Calculated properties

Q: What does PBEsol give for ordered Mg₀.₂₅Cd₀.₂₅Zn₀.₅S (P3m1, #156)?
A: The static dielectric constant κ is 8.7.

Q: What does optB88-vdW give for a neutral Zn vacancy (next to 12 Zn) in Zn7Al (C2/m) (32-atom cell)?
A: The DOS within ~0.4 eV of EF is 0.324 states/eV per atom.

Q: What does PBEsol give for an Al_{Sn} center (next to 3 S and 3 Te) in ordered Pb₂SnS₁.₅Te₁.₅ (P3m1, #156) (1 out of 6)?
A: The substitutional energy is -0.04 eV.

Q: What does rev-vdW-DF2 give for an As_{Mg} center in pyrite-type MgO₂ (1 out of 16) (remark: doubtful: it includes the strain energy of another functional's geometry)?
A: The substitutional energy is 6.59 eV.

Task: estimate the PBEsol result for a neutral Rh vacancy in FeRh2S4 (I41/amd) (28-atom cell).
Answer: DOS within ~0.4 eV of EF 0.589 states/eV per atom

Q: What does rVV10 give for an ultrathin sheet of SnSbTe₃ (P2₁/m, #11) (1 monolayer)?
A: The DOS within ~0.2 eV of EF is 0.536 states/eV per atom.

Task: estimate the r2SCAN+rVV10+SOC result for an In_{Pd} center in CaPdRuGe₂ (I4̄m2, #119) (1 out of 5).
Answer: DOS within ~0.4 eV of EF 0.458 states/eV per atom

Q: What does r2SCAN+SOC give for CaIrB(1 1 0) (C2/m, #12) (thickness t = 10.9 Å)?
A: The work function Φ is 3.67 eV.